Computed values

r²SCAN+rVV10 predicts that an N atom (in C2H6N; bonded to 2 C, and to Si of the surface) of reacted ZrCp(NMe2)3 (split into C9H17FN2Zr (with F from the slab, with no bond to the surface) and C2H6N (on Si)) on α-cristobalite SiO2(101) with 4.9 F per nm² (coverage 0.61 per nm²) (remark: other products may be lower) has a smallest bonded N–C distance of 1.45 Å, a distance from N to its farthest bonded C neighbor of 1.46 Å, a bond length between adsorbate N and surface Si of 1.68 Å and a z − z(top heavy atom of the adsorbate-free surface) of -0.2 Å.